With DFT (r2SCAN), we obtain for Cu2Al9 intermetallic in No. 14 a density of 3.615 g/cm³, a mean distance to the nearest neighbour of 2.489 Å, a lattice constant a of 6.159 Å, a lattice constant b of 6.269 Å, a lattice constant c of 8.887 Å and a β of the conventional cell of 97.86 °.

With r2SCAN+D3(BJ), we obtain for Sn2PtS3Se3 in No. 156 (under uniaxial strain of +0.5% in the [1-100] direction) a volume of 23.0 Å³ per atom.